Crystal	Case	Method	¹⁴N HFC principal value A_ii (lowest in magnitude) [MHz]	Nitrogen-14 hyperfine interaction tensor eigenvalue with the middle absolute value [MHz]	A(¹⁴N) principal value (largest in magnitude) [MHz]	Core-polarization contribution to the ¹⁴N isotropic hyperfine coupling constant [MHz]
wurtzite AlN	Ga–vacancy complex (GaAl–VAl), charge 0, spin 3/2, about Cs symmetry, nucleus: N with 3 Al at 1.86 to 1.88 Å, with the most spin, mean of 2 alike	DFT-HSE06	-0.22	-0.23	32.1	-10.8